Compound	Functional	Result
Al-terminated Al3Ti(110) with one Al atom in the surface plane replaced by Ga	rev-vdW-DF2	h_Ga above the clean-surface top atomic plane -0.05 Å; off-site displacement of Ga 0.05 Å; minimum Ga–Al interatomic distance 2.62 Å; minimum Ga–Ti interatomic distance 2.81 Å; Bader effective charge of Ga -0.95 e; maximum host-atom displacement Δr_max 0.02 Å
Ga in place of one Ru atom 4.2 Å below the Ru(0001) surface	rev-vdW-DF2	h_Ga above the clean-surface top atomic plane -4.21 Å; off-site displacement of Ga 0.02 Å; minimum Ga–Ru interatomic distance 2.67 Å; Bader effective charge of Ga 0.38 e; maximum host-atom displacement Δr_max 0.04 Å
one gallium atom incorporated on the cobalt sublattice of CoSi at 4.3 Å below the Co/Si-terminated (100) face	rev-vdW-DF2	h_Ga above the clean-surface top atomic plane -4.32 Å; off-site displacement of Ga 0.04 Å; minimum Ga–Si interatomic distance 2.49 Å; minimum Ga–Co interatomic distance 2.56 Å; Bader effective charge of Ga 0.30 e; maximum host-atom displacement Δr_max 0.22 Å
W(110) with one W atom 4.4 Å below the surface replaced by Ga	rev-vdW-DF2	h_Ga above the clean-surface top atomic plane -4.45 Å; off-site displacement of Ga 0.04 Å; minimum Ga–W interatomic distance 2.75 Å; Bader effective charge of Ga -0.02 e; maximum host-atom displacement Δr_max 0.04 Å